Crystal	Symmetry	System	Theory	Remark	Result
IrCo4Pt	P-3m1	(10-10) surface, 4.5 Å film	HSE06	-	N(E) within ~0.2 eV of E_F 0.264 states/eV per atom; spin polarisation in the vicinity of the Fermi level -0.35 %; largest single-site spin moment (m_max) 2.322 μ_B
Cu7Al6	R-3m	(10-11) surface, 4.1 Å film	HSE06	-	N(E) within ~0.2 eV of E_F 0.333 states/eV per atom
ZrInTe	No. 139	(100) surface, film thickness 8.0 Å	r2SCAN	doubtful	N(E) within ~0.2 eV of E_F 0.654 states/eV per atom
PtSi2	No. 58	(110) surface, film thickness 12.3 Å	r2SCAN	-	N(E) within ~0.2 eV of E_F 0.279 states/eV per atom
Ag4TeO5	No. 87	(100) surface, film thickness 12.4 Å	PBEsol	-	N(E) within ~0.2 eV of E_F 0.495 states/eV per atom
Sc6SeS5	No. 12	(010) surface, film thickness 5.5 Å	PBEsol	-	N(E) within ~0.2 eV of E_F 0.637 states/eV per atom
TaPt	No. 51	(001) surface, film thickness 9.9 Å	rev-vdW-DF2	-	N(E) within ~0.2 eV of E_F 0.873 states/eV per atom
Ag3Cu7	No. 47	(110) surface, film thickness 6.1 Å	r2SCAN	doubtful	N(E) within ~0.2 eV of E_F 0.424 states/eV per atom
Mg2Ir3Zn6	C2/m	(100) surface, 8.6 Å film	optB86b-vdW	-	N(E) within ~0.2 eV of E_F 0.480 states/eV per atom
Hf2TiNi	No. 123	(110) surface, film thickness 4.4 Å	LDA	-	N(E) within ~0.2 eV of E_F 1.122 states/eV per atom
Ti2RhNiSb2	No. 160	(11-20) surface, film thickness 10.5 Å	PBEsol	-	N(E) within ~0.2 eV of E_F 0.428 states/eV per atom; spin polarisation in the vicinity of the Fermi level 10.57 %; largest single-site spin moment (m_max) 0.384 μ_B
TaNb3C2N2	No. 187	(11-20) surface, film thickness 6.0 Å	HSE06	-	N(E) within ~0.2 eV of E_F 0.370 states/eV per atom
PtNi2CuAl4	No. 99	(110) surface, film thickness 8.2 Å	r2SCAN	-	N(E) within ~0.2 eV of E_F 0.441 states/eV per atom
Ca3Mg4	No. 139	(001) surface, film thickness 14.7 Å	vdW-DF-cx	doubtful	N(E) within ~0.2 eV of E_F 0.574 states/eV per atom
BaGa2Ge2	No. 63	-	HSEsol	-	N(E) within ~0.2 eV of E_F 0.102 states/eV per atom
Hf4VC5	No. 139	(110) surface, film thickness 9.1 Å	vdW-DF3-opt2	-	N(E) within ~0.2 eV of E_F 0.251 states/eV per atom
NbFeGe	No. 62	(001) surface, film thickness 10.5 Å	PBEsol+SOC	-	N(E) within ~0.2 eV of E_F 0.829 states/eV per atom; largest single-site spin moment (m_max) 2.460 μ_B; max. abs. orbital moment on a single atom 0.085 μ_B
La6Co2Pd	P-31m	(11-20) surface, 13.9 Å film	r2SCAN+rVV10	-	N(E) within ~0.2 eV of E_F 1.048 states/eV per atom
Ta2NbSiC4	P3m1	(11-20) surface, 8.2 Å film	PBEsol	-	N(E) within ~0.2 eV of E_F 0.418 states/eV per atom
Ru3B	No. 63	(110) surface, film thickness 13.3 Å	HSE06	-	N(E) within ~0.2 eV of E_F 0.639 states/eV per atom
VMoRu	No. 129	-	PBEsol	-	N(E) within ~0.2 eV of E_F 0.732 states/eV per atom
L21 HoCu2In	-	(110) surface, film thickness 4.6 Å	r2SCAN	doubtful	N(E) within ~0.2 eV of E_F 1.056 states/eV per atom; spin polarisation in the vicinity of the Fermi level -63.25 %
Ru2PtNiAl4	No. 123	(110) surface, film thickness 4.3 Å	r2SCAN+rVV10	doubtful	N(E) within ~0.2 eV of E_F 0.725 states/eV per atom
BaLa2Co	No. 164	-	PBEsol	-	N(E) within ~0.2 eV of E_F 1.054 states/eV per atom; mean carrier speed at the Fermi energy 2.555 10⁵ m/s